DFT results

Ge2LuPd2 [I4/mmm] by r2SCAN meta-GGA → ΔHf -0.75 eV per atom
BaNiO8Si2Sr2 [P-3m1] by CAM-B3LYP → bulk modulus K 115 GPa
Cd2SSe2Sn [P3m1] by HSE06 hybrid DFT → computed lowest direct bandgap 1.194 eV
Al3N2P [I-4m2] by N12 → bulk modulus K 155 GPa
AsBe4CsP2 [P4/mmm] by LAK → hole effective mass (harmonic mean over directions) 0.323 m₀
Au4BaPt [Cmmm], under 4 GPa pressure by DFT-LDA → D(E) averaged from about 0.2 eV below to about 0.2 eV above EF 0.267 states/eV per atom
TaW5 [Cmmm], under uniaxial strain of -1.2% in the [001] direction by r2SCAN meta-GGA → D(E) averaged from about 0.2 eV below to about 0.2 eV above EF 0.338 states/eV per atom, ΔE vs. the undeformed cell 2.564 meV/atom, uniaxial stress (tension positive) -4.286 GPa
AlB2P2As [I-4m2], +1% biaxial strain in the (001) plane by GGA-PBEsol → computed band gap 0.46 eV
HgCd3STe3 [Amm2] by AM05 → computed band gap 0.00 eV
B2O5SrZn [C2] by r²SCAN+D4 → average volume per atom 11.7 Å^3/atom
SSe4Sr5 [I4/mmm], under 4 GPa pressure by r2SCAN meta-GGA → computed band gap 2.51 eV
CNbV [R3m] by HSE06 hybrid DFT → computed band gap 0.00 eV